1. Sr2AgZn2 (space group C2/m): DFT (r2SCAN) mean atoms-in-molecules (AIM) basin volume for Sr 22.6 Å^3, mean atoms-in-molecules (AIM) basin volume for Ag 32.0 Å^3, mean atoms-in-molecules (AIM) basin volume for Zn 31.6 Å^3
2. NaPtTeO6 (space group P-31c): DFT (r2SCAN) occupation n_5d per Pt atom 7.3, EF-referenced center of mass of the occupied Pt 5d partial DOS -4.24 eV, occupation n_5s per Te atom 0.8, EF-referenced center of mass of the occupied Te 5s partial DOS -9.76 eV, occupation n_5p per Te atom 1.2, EF-referenced center of mass of the occupied Te 5p partial DOS -5.72 eV